Simulation summary

At the r2SCAN level, AgCu2Cl4 [P-42m, no. 111] shows an average volume per atom of 23.4 Å³ per atom.
According to r²SCANh, KAuCdS2 [P2/c, no. 13] (+1% axial strain along [100] at fixed cross-section) has a calculated lowest direct bandgap of 3.367 eV.
According to WC, Ti3Ni4Ge2Si2 [Immm, no. 71] (+2% equibiaxial strain in (001)) has a calculated energy gap of 0.00 eV.
At the PBEsol level, Rb2TeSeS4 [P1, no. 1] (ε_[001] = +1.2%, uniaxial) shows an electron effective mass m* of 0.86 m₀.
At the r²SCAN-L level, PtAlIn [P4/nmm, no. 129] (ε_[100] = +1.5%, uniaxial) shows a calculated energy gap of 0.00 eV.
According to optB88-vdW, V7Co [I4/mmm] has an average volume per atom of 12.8 Å³ per atom.
In experiments on BaF2 (cubic fluorite, Fm-3m), the band gap is 11.0 eV. At the r²SCAN+D3(BJ)-ATM+SOC level, BaF2 [P4/nmm, no. 129] shows a calculated energy gap of 7.02 eV.
At the TASK level, LiHfIrGe [F-43m, no. 216] shows an electron effective mass m* of 0.59 m₀.
At the PBEsol level, InGaPSb [R3m, no. 160] (ε_[11-20] = +1.5%, uniaxial) shows an average volume per atom of 27.2 Å³ per atom.
According to rev-vdW-DF2, PtTeSe [P-3m1, no. 164] has a formation energy from the elements of -0.32 eV atom⁻¹.
According to r2SCAN, V3Re5 [P4/mmm, no. 123] has a ρ of 16.01 g/cm^3, a mean nearest-neighbour (NN) spacing of 2.614 angstrom, a unit cell dimension a of 3.037 angstrom, a lattice parameter c of 12.19 angstrom and an avg. NN distance at the Re site (8 neighbors) of 2.645 angstrom.
At the HSE06 level, Hf2Pd3Au4 [C2/m, no. 12] (ε_[010] = +0.8%, uniaxial) shows an average volume per atom of 17.0 Å³ per atom.
At the r2SCAN level, CaIn2GeO6 [R-3] (R-3 order with 20% unlike pairs) shows a formation energy from the elements of -2.13 eV atom⁻¹.
According to PBEsol, Si8C2SnGe5 [Fmm2, no. 42] has an electronic density of states near the Fermi level (within about 0.4 eV) of 0.168 states/eV per atom.
According to r²SCAN+rVV10, Nb2CoTa5 [Imm2, no. 44] has an electronic density of states near the Fermi level (within about 0.2 eV) of 0.926 states/eV per atom.
At the PBEsol level, CsKMoOF5 [Imm2, no. 44] (+2% equibiaxial strain in (010)) shows a magnetic moment of 0.11 μB per atom.